Simulation summary

the reaction Mo(N(CH3)2)2* → Mo(CH3NCH2)(N(CH3)2)* + H* on Mo(111) by harmonic transition-state theory on r²SCAN+rVV10//rev-vdW-DF2 (remark: the same calculation in rev-vdW-DF2 missed its lab check on barriers) -> log10 of the forward rate constant in s⁻¹ (200 °C) 9.1, log10 of the forward rate constant in s⁻¹ (300 °C) 9.8, log10 of the forward rate constant in s⁻¹ (400 °C) 10.3, log10 of the backward rate constant in s⁻¹ (300 °C, per site at unit coverages) 5.8
step *Ru(acac)3 + *O → *Ru(CH3C(O)CHC(CH2)O)(acac)2 + *OH on the (0001) facet of ruthenium, acac: acetylacetonate by harmonic transition-state theory on rev-vdW-DF2 (remark: this method missed its lab check on barriers; an adsorbed state has a lower form, perhaps behind a barrier; the barrier may be too low, as DFT didn't follow the whole path) -> log10 of the forward rate constant in s⁻¹ (200 °C, per site at unit coverages) 1.8, log10 of the forward rate constant in s⁻¹ (300 °C, per site at unit coverages) 3.7, log10 of the forward rate constant in s⁻¹ (400 °C, per site at unit coverages) 5.0